Calculated properties

HSE06 predicts that Al on Y's site next to Al on Y's site in cubic Y2O3 (space group Ia-3) (in its lowest form at each charge) (remark: not checked against measurements) has a V_rel (q = -1, EF = VBM) of -19.3 Å³ and a charge-state -1 relaxation volume, Fermi level pinned to the conduction band edge of -23.9 Å³.

HSE06 gives a substitutional magnesium impurity at the gallium site neighboring a substitutional aluminum impurity at the gallium site (MgGa–AlGa) in monoclinic Ga2O3 (lowest-energy configuration for each charge state) (remark: not checked against measurements) a V_rel (q = +1, EF = VBM) of 1.8 Å³ and a charge-state +1 relaxation volume, Fermi level pinned to the conduction band edge of 9.2 Å³.

DD-r2SCAN gives a nitrogen interstitial neighboring a substitutional aluminum impurity at the gallium site (N_i–Al_Ga) in wurtzite GaN (space group P6_3mc, no. 186) (lowest-energy configuration for each charge state) (remark: not checked against measurements) a relaxation volume in charge state 0 of 8.7 Å³, a rate of change of formation energy with (001) in-plane biaxial tensile strain at charge 0 of -188 meV/%, a dE_f/dε for uniaxial stress ∥ [100] (ε > 0 in tension, q = 0, min. over orientations) of -101 meV/% and a dE_f/dε for uniaxial stress ∥ [100] (ε > 0 in tension, q = 0, max. over orientations) of -2 meV/%.

HSE06 predicts that a calcium vacancy neighboring a substitutional lanthanum impurity at the calcium site (VCa–LaCa) in cubic CaF2 (lowest-energy configuration for each charge state) (remark: not checked against measurements) has a V_rel (q = -1, EF = VBM) of 21.4 Å³, a charge-state -1 relaxation volume, Fermi level pinned to the conduction band edge of 9.2 Å³, a min. slope of formation energy vs. (001) biaxial tensile strain across orientational variants of the defect, q = -1, EF = VBM of -172 meV/%, a maximum dE_f/dε over defect orientations for biaxial tensile strain in the (001) plane, q = -1, EF at the VBM of -149 meV/%, a rate of change of the formation energy with uniaxial-stress tensile strain along [110], q = -1, Fermi energy at the valence band edge, lowest value over orientations of -45 meV/% and a formation energy change per unit tensile strain under [110] uniaxial stress, highest value over orientations, q = -1, EF at the valence band maximum of -32 meV/%.

HSE06 gives a substitutional iridium impurity at the tin site (IrSn) in rutile SnO2 (space group P4_2/mnm, no. 136) (lowest-energy configuration for each charge state) (remark: not checked against measurements) a relaxation volume in charge state 0 of -4.1 Å³.

HSEsol gives a substitutional tantalum impurity at the hafnium site neighboring a substitutional lutetium impurity at the hafnium site (TaHf–LuHf) in monoclinic HfO2 (space group P2_1/c, no. 14) (lowest-energy configuration for each charge state) (remark: not checked against measurements) a relaxation volume in charge state 0 of 1.1 Å³, a rate of change of formation energy with (001) in-plane biaxial tensile strain at charge 0 of -20 meV/% and a ∂E_form/∂ε for [100] uniaxial loading with free lateral relaxation, tensile strain positive, charge 0 of -8 meV/%.

DD-r2SCAN predicts that F on O's site next to Ti on Hf's site in HfZrO4 (space group Pc) (an ordered alloy, in its lowest form at each charge) (remark: not checked against measurements) has a V_rel (q = +1, EF = VBM) of -3.9 Å³, a charge-state +1 relaxation volume, Fermi level pinned to the conduction band edge of -1.8 Å³, a strain derivative of the defect formation energy, dE_f/dε, for biaxial tension in the (001) plane, q = +1, EF at the VBM of 72 meV/% and a strain sensitivity of the charged-state formation energy at the VBM, q = +1, uniaxial tensile stress along [100], signed per unit tensile strain of -15 meV/%.

r²SCAN predicts that a phosphorus interstitial (P_i) in RhAl intermetallic (space group Pm-3m, no. 221) (energetically preferred site, P with 2 Al and 4 Rh neighbors) (remark: rough, from a coarse k-mesh) has a defect relaxation volume of 25.2 Å³.